Calculated properties

- Ir3WO8 [Immm, #71]: DFT (PBEsol) formation energy -1.16 eV/atom
- HfTa2CrC3 [R3m, #160]: RPA@r2SCAN formation energy -0.51 eV/atom
- GaBSb2 [R3m, #160]: optB86b-vdW (remark: doubtful: it includes the strain energy of another functional's geometry) formation energy 0.30 eV/atom
- IrCu3Al3 [R3m, #160]: SevenNet-l3i5 (machine-learned potential) formation energy -0.27 eV/atom